DFT results

Formula & Method & Remark & Adatom adsorption energy E$_{ads}$ (gas-phase atom as zero, negative if bound) [eV] \\
\hline
P adatom on Au(111) & r2SCAN+rVV10 & not checked against measurements & -3.736 \\
isolated Ge adatom on Cl-passivated Si(111) with one Cl per top-layer Si atom & rev-vdW-DF2 & not checked against measurements; the adatom is metastable, as it's lower once it enters or rearranges the surface & -1.253 \\
isolated Co adatom on monolayer-H-covered diamond(111), one H bonded to each top C atom & rev-vdW-DF2 & the same calculation in r2SCAN+rVV10 missed its lab check on metal adatoms; it has partly or wholly broken a bond of the surface & -0.701 \\
single Hf adatom on the adsorbate-free W-terminated WC(0001) face & RPBE & the same calculation in r2SCAN+rVV10 missed its lab check on metal adatoms & -4.881 \\
isolated Au adatom on Ag(111) under 1.5% biaxial compressive strain & r2SCAN+rVV10 & this method missed its lab check on metal adatoms & -3.006 \\
single adatom of Mg on a one-layer-thick WSe$_{2}$ sheet & rev-vdW-DF2 & the same calculation in r2SCAN+rVV10 missed its lab check on metal adatoms & -0.262 \\
single Co adatom on the Cu_0.75Sb_0.25 top layer of Cu(111) & r2SCAN+rVV10 & this method missed its lab check on metal adatoms; the added element's arrangement is assumed & -2.906 \\
Pb adatom on Pt(111) & r2SCAN+rVV10 & this method missed its lab check on metal adatoms; the program warned about an electronic state & -5.069 \\
isolated Mo adatom on Al(111) under 3% biaxial compressive strain & GGA-PBEsol & the same calculation in r2SCAN+rVV10 missed its lab check on metal adatoms; the adatom is metastable, as it's lower once it enters or rearranges the surface; functionals disagree on its spin & -3.954 \\
V adatom on Mo(100) & RPBE & the same calculation in r2SCAN+rVV10 missed its lab check on metal adatoms & -4.900 \\
isolated Y atom adsorbed on the basal plane of single-layer 1T-SnS$_{2}$ & rev-vdW-DF2 & the same calculation in r2SCAN+rVV10 missed its lab check on metal adatoms & -6.236 \\
Ag adatom on Re(0001) & r2SCAN+rVV10 & this method missed its lab check on metal adatoms & -3.061 \\
a single Co adatom on Co(0001) with a quarter monolayer of Cl & r2SCAN+rVV10 & this method missed its lab check on metal adatoms; the adatom is metastable, as it's lower once it enters or rearranges the surface; the added element's arrangement is assumed & -3.830 \\
Zn/m-HfO$_{2}$($\bar{1}$11) (single adatom, clean surface) & GGA-PBEsol & the same calculation in r2SCAN+rVV10 missed its lab check on metal adatoms & -0.375 \\
isolated Mn adatom on Ta(110) under 3% biaxial compressive strain & r2SCAN+rVV10 & this method missed its lab check on metal adatoms & -3.481 \\
Zr adatom on Ni(100) & r2SCAN+rVV10 & this method missed its lab check on metal adatoms; the adatom is metastable, as it's lower once it enters or rearranges the surface & -6.584 \\
a single Co adatom on two layers of pseudomorphic Re on Ru(0001) & RPBE & the same calculation in r2SCAN+rVV10 missed its lab check on metal adatoms; the added element's arrangement is assumed & -3.663 \\
one adsorbed O atom on the bare (100) surface of ZrN & rev-vdW-DF2 & not checked against measurements; the program warned about an electronic state & -6.410 \\
one adsorbed Hf atom on the bare (100) surface of MgO & HSE06+D3(BJ)//r2SCAN+rVV10 & the same calculation in r2SCAN+rVV10 missed its lab check on metal adatoms & -2.053 \\
isolated Rh atom adsorbed on the basal plane of single-layer 1T-HfS$_{2}$ & HSE06+D3(BJ)//r2SCAN+rVV10 & the same calculation in r2SCAN+rVV10 missed its lab check on metal adatoms & -3.944 \\
a single Pd adatom on bare InAs(110) & r2SCAN+rVV10 & this method missed its lab check on metal adatoms; the adatom is metastable, as it's lower once it enters or rearranges the surface; it lies within the top layers, so is no ordinary adatom & -3.697 \\
Al adatom on Os(0001) & RPBE & the same calculation in r2SCAN+rVV10 missed its lab check on metal adatoms & -3.790 \\
a single Cu adatom on monolayer WS2 under 1.5% of biaxial tension & r2SCAN+rVV10 & this method missed its lab check on metal adatoms & -1.481 \\
Ge adatom on Rh(111) & RPBE & not checked against measurements & -4.568 \\
Bi adatom on W(110) & GGA-PBEsol & the same calculation in r2SCAN+rVV10 missed its lab check on metal adatoms & -4.743 \\
one adsorbed Hf atom on the bare (10$\bar{1}$0) surface of AlN & rev-vdW-DF2 & the same calculation in r2SCAN+rVV10 missed its lab check on metal adatoms; the adatom is metastable, as it's lower once it enters or rearranges the surface & -4.829 \\
one adsorbed Al atom on the bare (110) surface of GaAs & r2SCAN+rVV10 & this method missed its lab check on metal adatoms & -2.302 \\
isolated F atom adsorbed on the basal plane of single-layer 1T-HfSe$_{2}$ & GGA-PBEsol & not checked against measurements & -3.635 \\
single Zr atom adsorbed on monolayer hexagonal BN & r2SCAN+rVV10 & this method missed its lab check on metal adatoms & -1.007 \\
Co adatom on Nb(100) & GGA-PBEsol & the same calculation in r2SCAN+rVV10 missed its lab check on metal adatoms & -5.994 \\
Pt adatom on Zn(0001) & RPBE & the same calculation in r2SCAN+rVV10 missed its lab check on metal adatoms; the adatom is metastable, as it's lower once it enters or rearranges the surface & -4.147 \\
single adatom of N on a one-layer-thick MoTe$_{2}$ sheet & HSE06+D3(BJ)//r2SCAN+rVV10 & not checked against measurements; the adatom is metastable, as it's lower once it enters or rearranges the surface & -2.701 \\